Task: estimate the DFT-r2SCAN result for rhombohedral K3NaIrO6 (R-3c).
Answer: Ir spin moment magnitude (with SOC) 0.27 μB

Q: What does DFT-r2SCAN give for monoclinic Ca2CmNbO6 (Pc)?
A: The magnitude of the Cm spin magnetic moment with spin-orbit coupling is 6.16 μB.

Task: estimate the r2SCAN+rVV10 result for monoclinic FrTiPo2 (C2/c).
Answer: Ti spin moment magnitude (with SOC) 1.00 μB

Q: What does r2SCAN+U+rVV10 give for TlAgCo2Br6 (C2/c)?
A: The Co spin moment magnitude (with SOC) is 2.58 μB.